Within r²SCAN+D3(BJ), ZrO2 (P42/nmc) is found to have a static dielectric constant of 49.2. Measurements on ZrO2 (P42/nmc) find a static permittivity of 26 (tetragonal, ceramic, 298 K, at 100 kHz).